DFT results

ωB97X-D3(BJ) predicts that gaseous RhBr3⁻ (quartet, anion of: rhodium tribromide) (remark: a ground state's spin is unsure) has a Rh-Br distance (center to ligand) of 2.464 Å and a Br-Rh-Br angle of 120 degrees.